B2 RuV (space group Pm-3m) by DFT-PBEsol → N(E) within ~0.2 eV of E_F 1.648 states/eV per atom, Fermi velocity averaged over the Fermi surface 3.022 10⁵ m/s